Simulation summary

[GFN1-xTB (tight binding)] Al8P5As3 (Cm): arithmetic mean of the Voigt and Reuss shear moduli = 34.37 GPa, polycrystalline Young's modulus (Hill) = 88.42 GPa, Poisson's ratio from the Hill-averaged bulk and shear moduli = 0.286, theoretical Vickers hardness (Hv, empirical model) = 5.190 GPa
[MACE-MPA-0 (machine-learned potential)] Nb₂Sn (I4/mmm, tetragonal): arithmetic mean of the Voigt and Reuss shear moduli = 73.29 GPa, polycrystalline Young's modulus (Hill) = 191.3 GPa, second-order elastic constant C11 = 229.1 GPa, second-order elastic constant C12 = 144.5 GPa, second-order elastic constant C13 = 110.6 GPa, second-order elastic constant C33 = 282.5 GPa
[MACE-MPA-0 (machine-learned potential)] BaMgSi (Pnma, orthorhombic): arithmetic mean of the Voigt and Reuss shear moduli = 18.16 GPa, polycrystalline Young's modulus (Hill) = 46.89 GPa, Poisson's ratio from the Hill-averaged bulk and shear moduli = 0.291, aggregate compressional wave velocity VP = 4.061 km s⁻¹, shear sound speed (polycrystalline) = 2.205 km s⁻¹, Debye temperature ΘD from the average sound velocity = 240.9 K
[MACE-MPA-0 (machine-learned potential)] BaAuO2 (P63/mmc): arithmetic mean of the Voigt and Reuss shear moduli = 12.77 GPa, polycrystalline Young's modulus (Hill) = 34.71 GPa, second-order elastic constant C11 = 56.84 GPa, second-order elastic constant C12 = 24.50 GPa, second-order elastic constant C13 = 31.52 GPa, second-order elastic constant C33 = 96.31 GPa